Task: estimate the PBEsol result for the (101) surface of Rh2 Y1 Zn2 [#127] (11.2 Å slab).
Answer: DOS within ~0.2 eV of EF 0.422 states/eV per atom

Task: estimate the HISS result for the (110) surface of Al1 Fe2 Si1 [#123] (3.9 Å slab).
Answer: DOS within ~0.2 eV of EF 0.185 states/eV per atom and maximum spin magnetic moment on a single atom 2.900 Bohr magnetons

Task: estimate the r2SCAN result for the (11-20) surface of Al2 Co1 Ti1 [#160] (4.3 Å slab).
Answer: DOS within ~0.2 eV of EF 0.870 states/eV per atom

Q: What does HISS give for the (100) surface of Co1 Ge2 [#12] (3.6 Å slab) (remark: doubtful)?
A: The DOS within ~0.2 eV of EF is 0.281 states/eV per atom.